Calculated properties

Crystal; Space group; System; Theory; Remark; Result
In-Ga-Zn oxide (amorphous, 1:1:4 metal atomic ratio); -; "Zn atom (neighbours O at 1.90, 1.92, 1.99 and 2.13 Å; nearest metal Zn at 2.83 Å; 2.36 Å from the defect) at interstitial H (charge +1; as a hydroxyl; nearest metals Zn at 2.3 Å, Zn at 2.4 Å, Zn at 2.4 Å, Zn at 2.6 Å and Zn at 2.7 Å)"; LAK ΔSCF on r²SCAN geometries; "not checked against measurements; a learned potential made the glass; includes a lasting rearrangement of the glass; without the cell's charged background, about 0.2 eV higher per unit of positive charge"; Zn 2p core-level shift (CLS) from the mean Zn binding energy in the pristine film -0.18 eV
gaseous GaBr3(NCMe); -; name: (acetonitrile)tribromogallium; B2GP-PLYP-D3(BJ)//ωB97X-D3(BJ); not checked against measurements; "vertical ionization energy 9.64 eV; adiabatic ionization energy (AIE) 9.13 eV; adiabatic electron affinity (optimised anion fragmented but still loosely held together) 1.58 eV; VDE of the anionic complex of weakly interacting fragments 3.57 eV"
near-interface oxygen vacancy in a-HfO2/a-InGaZnO4; -; 2.0 Å into the amorphous InGaZnO4 from interface 2, total charge +1, reaction: H in the O vacancy → the vacancy + H on a nearby anion; HSE; "one path at one site in one model; the reactants have a lower arrangement; not checked against measurements"; "forward activation energy 1.17 eV; reaction energy -0.46 eV"
dissociative attachment process e + BO2 → O⁻ + BO in the gas phase; -; -; CCSD(T)//ωB97X-D3(BJ); not checked against measurements; thermochemical reaction threshold ΔE(0 K) 4.03 eV
bare NiAl(110); -; "C atom (in C4H10Ga; bonded to 2 H, C and Ga; one of 2 alike) of reacted GaEt3 (split into C4H10Ga (on Al and Ni) and C2H5 (on Al and Ni)), coverage 1.08 per nm²"; PBEsol ΔSCF on r²SCAN+rVV10 geometries; "its lab check passed, but had no case like this; other products may be lower"; binding energy Eb of the carbon 1s level with respect to the Fermi energy after calibration to one experimental line 283.52 eV
monoclinic HfO2; P21/c; N on O's site next to Sr on Hf's site, charge +3, at a 3-fold site of O, C1 symmetry, atom: the defect's N, with 2 O, 2 Hf and 1 Sr as neighbours; r²SCAN; -; "maximum eigenvalue of the atom's 3×3 on-site Hessian block (all other atoms frozen) 58.1 eV/Å²; self-force constant along the middle principal axis with the rest of the lattice frozen 44.6 eV/Å²; lowest eigenvalue of the single-atom Hessian (all other atoms frozen) 9.57 eV/Å²"
diamond cubic silicon; No. 227; pair made of an Al substitutional and the O interstitial, charge +1, C2v symmetry, atom: the defect's Al, with 1 O and 4 Si as neighbours; r²SCAN; -; "maximum eigenvalue of the atom's 3×3 on-site Hessian block (all other atoms frozen) 19.1 eV/Å²; self-force constant along the middle principal axis with the rest of the lattice frozen 17.6 eV/Å²; lowest eigenvalue of the single-atom Hessian (all other atoms frozen) 1.31 eV/Å²"
zinc blende Al0.83Sc0.17N with La on 12.5% of the cation sites; -; stress-free, one quasi-random Al34Sc8La6N48 cell; r²SCAN+rVV10; not checked against measurements; energy relative to the wurtzite phase 70.3 meV per formula unit
wurtzite gallium nitride; -; pair made of a Fe-on-Ga substitution and a Ga vacancy, charge -2, spin 3, about C1 symmetry, nucleus: Ga with 4 N at 1.92 to 1.96 Å, 5.54 Å from the atom with the most spin; DD-PBE0 on HSE06 geometries; the isotropic part lacks core polarization; "Fermi contact term for ⁶⁹Ga -16.5 MHz; b(⁶⁹Ga) (axial hf term, A∥ = a + 2b) -0.15 MHz"
polar o-phase (Pca21) ZrO2 (111) film with 5 layers of metal ions and vacuum on both sides; -; polar along c, each face carrying 3 HCl per 46 Å² surface cell; r²SCAN+rVV10; "not checked against measurements; it may have no barrier to the lower form; only metastable"; "ECN of cation layer 1 from the P+ surface 6.5; ECN of cation layer 2 from the P+ surface 6.6; ECN of cation layer 3 from the P+ surface 6.5; ECN of cation layer 4 from the P+ surface 6.4; ECN of cation layer 5 from the P+ surface 6.2"
α-quartz silica; -; pair made of a Sn-on-Si substitution and an O vacancy, total magnetic moment 1 μB for q = +1 and 0 μB for q = 0; HSE; one charge is never the lowest (negative U); "total mass-weighted distortion ΔQ (+1/0) 9.94 amu^½ Å; maximum displacement of any atom between the q = +1 and q = 0 geometries 1.41 Å"
an isolated pair of neutral Pd and Pt atoms; -; lowest electronic state found, relative to the separate atoms; scalar-relativistic MP2; "not checked against measurements; lacks spin-orbit coupling, which matters here"; "energy relative to the separated atoms at R = 1.1 Å 166.1 eV; energy relative to the separated atoms at R = 1.2 Å 105.4 eV; energy relative to the separated atoms at R = 1.3 Å 66.55 eV; energy relative to the separated atoms at R = 1.4 Å 41.52 eV; energy relative to the separated atoms at R = 1.5 Å 25.31 eV; energy relative to the separated atoms at R = 1.6 Å 14.65 eV"
bare Ru(0001); -; "reaction Ru(chd)(CO)3 → Ru(chd)(CO)2* + CO* (Ru(chd)(CO)3 = tricarbonyl(1,3-cyclohexadiene)ruthenium) at a full inhibitor layer of pyridine (bound by pyridine → pyridine*; 2.5 per nm²), 1.57 nm² cell"; optB88-vdW//r²SCAN+rVV10; "not checked against measurements; the inhibitors move aside, over an unknown barrier"; reaction energy to the adsorbed products, relative to the separated reactants -1.92 eV
O-site Cl in amorphous In-Zn mixed oxide ([In]:[Zn] = 2:1); -; at an O site originally bonded to Zn at 1.87 Å, In at 2.04 Å, Zn at 2.05 Å; HISS; "a learned potential made the glass; not checked against measurements; one site in one model"; E_CBM - E(1+/1-) -0.21 eV
In2O3 (amorphous); -; "O atom (bonded to 3 In; 2.73 Å from the defect) at interstitial H (charge -1; as H on metal; nearest metals In at 1.9 Å, In at 2.0 Å, In at 2.9 Å, In at 3.1 Å and In at 3.1 Å)"; HSE06 on r²SCAN geometries; "such values missed their lab check; a learned potential made the glass; usually not the lowest form at this charge"; ¹⁷O quadrupole coupling constant (C_Q) 3.60 MHz
amorphous InGaZnO4 with a low mass density of 5.53 g cm⁻³; -; "In atom (neighbours O at 2.09, 2.13, 2.18, 2.21, 2.26 and 2.34 Å; nearest metal Zn at 2.93 Å; 5.14 Å from the defect) at an O vacancy (charge +1; the missing O was bonded to 2 In and 1 Ga; nearest metals Ga at 1.3 Å, In at 1.9 Å, In at 2.7 Å, Ga at 3.3 Å and Zn at 3.6 Å)"; LAK on r²SCAN geometries; "not checked against measurements; a learned potential made the glass; the isotropic part lacks core polarization; this form is never the stable one in HSE06"; "isotropic ¹¹⁵In HFCC 50.6 MHz; weakest principal hyperfine coupling to the indium-115 nucleus 48.8 MHz; ¹¹⁵In hyperfine coupling tensor principal component (intermediate in magnitude) 49.2 MHz; largest-magnitude principal value of the ¹¹⁵In hyperfine tensor 53.9 MHz"
H-terminated GaN(0001); -; neutral In atom on Ga's site, 3/4 ML H, 1.05 nm² supercell; r²SCAN+rVV10; -; "Bader charge of the In atom (in the top atomic layer (a covered site)) 1.41 e; Bader charge of the In atom (in the top atomic layer (a threefold site)) 1.53 e; Bader charge of the In atom (in the third atomic layer) 1.58 e; Bader charge of the In atom (in the fifth atomic layer) 1.58 e"
reactant complex of the gas-phase oxidative addition RhCp + SiH2Cl2 → RhH(SiHCl2)Cp; -; in the S = 1 spin state; ωB97X-D3(BJ); -; "entropy difference ΔS vs. free reactants (298 K, 1 bar) -138.5 J/(mol K); Rh···Cl separation in the shorter of the additional bonds joining the reactants 2.46 Å; MBO(Rh–Cl) for the shorter additional inter-reactant bond 0.47; d(Rh–Cl) of the longer extra bond linking the two reactants 2.61 Å; Mayer bond order of the longer additional Rh-Cl bond between the two reactants 0.36; Σq_Hirshfeld (atoms of reactant 1) 0.15 e"
tetragonal Ru2Al3; No. 139; Cl interstitial, at 1 bar Cl2, assuming no compound formation; r²SCAN; not checked against measurements; "base-10 logarithm of the solid solubility of chlorine at 100 °C in atoms per matrix atom -62.9; base-10 logarithm of the solid solubility of chlorine at 400 °C in atoms per matrix atom -37.3; base-10 logarithm of the solid solubility of chlorine at 800 °C in atoms per matrix atom -25.3"
isolated system of one neutral lithium atom and one neutral indium atom; -; lowest electronic state found, relative to the separated-atom limit; scalar-relativistic ωB97M-V; not checked against measurements; energy relative to the separated atoms at R = 2.4 Å -0.542 eV
Pd2Si; P-62m; interstitial O, another low site, O next to 2 Si, 1.75 Å from the nearest ideal Si site; r²SCAN+rVV10 on rescaled r²SCAN geometries; not checked against measurements; "relative energy (above r2SCAN's most stable site, which has O next to 2 Si, host Si displaced off the lattice sites; without zero-point energy) 0.08 eV"
elementary step CH3CH2CH2CH2* + * → CH3CH2CH2CH* + H* on RuAl(100) with Al termination; -; -; r²SCAN+rVV10//rev-vdW-DF2; the same calculation in rev-vdW-DF2 missed its lab check; intrinsic activation energy of the surface step, from the adsorbed reactant 1.91 eV
otherwise H-passivated Si(001)-2×1 surface; -; "reaction AsH3(g) → AsH2* + H* (dissociative adsorption; AsH2 goes to the Si atom and H to the Ge atom) at the two atoms of one dimer (bare Si and bare Ge), slab model with a 2.36 nm² lateral cell"; rev-vdW-DF2//r²SCAN+rVV10; not checked against measurements; "adsorption energy of the reactant before it reacts (negative values mean binding) -0.77 eV; E(product) − E(separated reactants) -1.96 eV"
In-Ga-Zn oxide (amorphous, 3:1:2 metal atomic ratio); -; "In atom (bonded to 5 O; 3.83 Å from the defect) at interstitial H (charge +1; as a hydroxyl; nearest metals Zn at 2.5 Å, In at 2.5 Å, Zn at 2.7 Å, In at 2.8 Å and Ga at 3.5 Å)"; HSE06 on r²SCAN geometries; "such values missed their lab check, which had only other elements; a learned potential made the glass; includes a lasting rearrangement of the glass"; nuclear quadrupole interaction constant C_Q(¹¹⁵In) -161 MHz
Pd substitutional at the Mo site of freestanding single-layer 2H-MoSe2; -; -; HSE; "the spin is unsure; may be a broken-symmetry spin state; such sites, shapes and spins missed their lab check"; spin magnetic moment per supercell, charge state 0 0.0 μ_B
amorphous Al2O3 with 7.2 OH/nm²; -; "reaction [C5H7O2]* + Mo(PhEt)2 → [C5H7O2]Mo(PhEt)* + PhEt (Mo(PhEt)2 = bis(ethylbenzene)molybdenum) at a full inhibitor layer of acetylacetone (enol) (bound by Hacac + OH* → C5H7O2* + H2O; 3.6 per nm²), less one molecule per cell,, 1.11 nm² slab cell, gas phase at 10 Pa"; transition-state theory on HSE06-D3(BJ)//r²SCAN+rVV10; "not checked against measurements; a lower path may exist; crowded by its periodic images; from a constrained structure, not a true saddle; one patch of a glass that a learned potential made; the slab has a lower form; with estimated vibrations"; "Arrhenius activation energy of the surface reaction starting from the adsorbed state at 250 °C 3.28 eV; log10 of the first-order rate constant for reaction of the adsorbed species, in s⁻¹, at 250 °C -19.4"
B2 ScCu; Pm-3m; -; r²SCAN; not checked against measurements; resistivity–mean free path product, constant-λ approximation 9.32 ×10⁻¹⁶ Ω m²
amorphous Si3N4 with 4.3 NH2 and 4.3 NH per nm²; -; reaction NH2* + AcOH → OAc* + NH3 (AcOH = acetic acid), 1.16 nm² cell, gas at 10 Pa; transition-state theory on ωB97M-V//r²SCAN+rVV10; "r2SCAN+rVV10 missed its lab check on sticking probabilities; an unconfirmed saddle; its edge-sharing tetrahedra may be unusually reactive; one patch of a glass that a learned potential made; the slab has a lower form; with estimated vibrations"; "Arrhenius activation energy of the surface reaction starting from the adsorbed state at 250 °C 0.81 eV; log10 of the first-order rate constant for reaction of the adsorbed species, in s⁻¹, at 250 °C 5.4; log10 of the rate constant of the reverse reaction in s⁻¹ at 250 °C 3.5; log10 of the reaction probability per surface collision at 250 °C -4.4"
cubic nickel; No. 225; Ag impurity on the (111) surface, stepped (557) surface, no reconstruction, close-packed A steps, one topmost-layer Ni in the middle of the 12.0 Å wide terrace replaced by Ag every 7.3 Å along the step direction; GGA-PBEsol; converged only to about 0.04 eV; change in work function (Φ − Φ_clean) -0.05 eV
an isolated pair of neutral Ag and Os atoms; -; lowest electronic state found, spin-unrestricted; scalar-relativistic r²SCAN; -; "net number of unpaired electrons at 1 Å 3; net number of unpaired electrons at 1.1 Å 3; net number of unpaired electrons at 1.2 Å 3; net number of unpaired electrons at 1.3 Å 3; net number of unpaired electrons at 1.4 Å 3; net number of unpaired electrons at 1.5 Å 3"
tetragonal copper dialuminide; No. 140; substitutional-interstitial Ti-O pair (Ti on the Al site), modelled in a 96-site supercell of the θ phase; PBEsol on rescaled r²SCAN geometries; "not checked against measurements; the interaction reaches far, so further shells and periodic images may matter"; binding energy (most stable structure identified, positive for attraction and negative for repulsion) 0.044 eV
isolated system of one neutral chromium atom and one neutral xenon atom; -; lowest-energy state found, separate α and β spatial orbitals; scalar-relativistic r²SCAN; -; "net number of unpaired electrons at 0.3 Å 0.00; net number of unpaired electrons at 0.35 Å 2; net number of unpaired electrons at 0.4 Å 4; net number of unpaired electrons at 0.45 Å 2; net number of unpaired electrons at 0.5 Å 2; net number of unpaired electrons at 0.6 Å 2"